Simulation summary

Q: What does HSE06 hybrid DFT give for a LaRuAsO(100) slab (P4/nmm) (film thickness 8.2 Å) (remark: doubtful: it includes the strain energy of another functional's geometry)?
A: The surface energy is 1.43 J/m2.

Q: What does PET-OMAD-S (machine-learned potential) give for Ti2TaBi (P4/mmm)?
A: The bulk modulus K is 113 GPa.